DFT results

Within HISS, a Si vacancy near the interface of SiO2 on the polar faces of 4H-SiC (5.8 Å into the 4H-SiC from interface 1, the Si face, (0001), of 4H-SiC against SiO2, at a site bonded to 4 C) (remark: one site in one model; a metastable level in HSE06; the defect moves or rebonds away from this site; the same calculation in HSE06 missed its lab check) is found to have a transition level above valence band of 4H-SiC (0/-1) of 2.65 eV.